Calculated properties

| crystal | symmetry | system | theory | result |
|---|---|---|---|---|
| InAlP2 | P-4m2, #115 | Mg dopant on an Al site | the study of a defect (r²SCAN, against HSE06's band edges) | mid-gap defect formation energy in the most favourable chemical-potential limit 0.24 eV |
| Ag2SiSe3 | Cmc21, #36 | Ni dopant on a Si site | the study of a defect (r²SCAN+rVV10, against HSE06's band edges) | mid-gap defect formation energy in the most favourable chemical-potential limit 0.85 eV |
| Zr2Sn | I4/mcm | (111) surface | r²SCAN+rVV10 | vacuum work function 3.99 eV |
| Ti5P3 | Pnma, #62 | - | DFT (r2SCAN) | minimum optical phonon frequency at q = 0 93 cm^-1; highest Γ-point phonon frequency without LO–TO splitting 453 cm^-1 |